{"formula": "MgCdCo2O4", "sg": "R3m", "xc": "HSE", "remark": "not the ground state; doubtful", "calculated band gap [eV]": 1.37}